Crystal & Space group & Functional & Density ρ [g/cc] & Cohesive energy E$_{c}$ [eV/atom] & N(E$_{F}$) [per eV per atom] \\
\hline
Ca3Mn3Sn2Ge & P-62m & r²SCAN & 4.68 & 3.40 & 0.115 \\